Calculated properties

InGaZnO4 in the amorphous state, O atom (bonded to 2 In, 1 Ga and 1 Zn at 2.04 to 2.25 Å), defect-free quenched configuration #7; HSE06 on r2SCAN geometries (remark: such values missed their lab check; a learned potential made the glass); C_Q(¹⁷O): -2.50 MHz